Computed values

With MACE-MPA-0 (machine-learned potential), we obtain for Fe8Ag (space group I4/mmm) a min. optical phonon freq. at Γ (imag. as negative) of 96.87 cm⁻¹. Calculations on Cd4SnO5 (space group I4) with MACE-MPA-0 (machine-learned potential) yield a min. optical phonon freq. at Γ (imag. as negative) of 37.76 cm⁻¹. Calculations on Zr2MoGa2 (space group P4/mbm) with PET-OMAD-S (machine-learned potential) yield a min. optical phonon freq. at Γ (imag. as negative) of 45.93 cm⁻¹. With PET-OMat-S (machine-learned potential), we obtain for In2Al2As3Sb (space group R3m) a min. optical phonon freq. at Γ (imag. as negative) of 33.34 cm⁻¹.